{"compound": "Ga4Al3Sb3As4", "space_group": "Imm2", "method": "revTPSS", "conduction-band effective mass [m_0]": 0.06}